First-principles data

At the GGA-PBEsol level, Nb2Al (I4/mmm) shows a mean atomic volume of 17.0 Å³ per atom.
According to GGA-PBEsol, Cu2CdSnSeTe3 (Cm) has a mean atomic volume of 27.9 Å³ per atom.
According to PET-OMat-S (machine-learned potential), Ca6CTeCl6 (P4/mmm) has a mean atomic volume of 27.1 Å³ per atom.
At the MACE-MPA-0 (machine-learned potential) level, Ti8Co7Ir (I4/mmm) (at 4 GPa) shows a mean atomic volume of 13.2 Å³ per atom.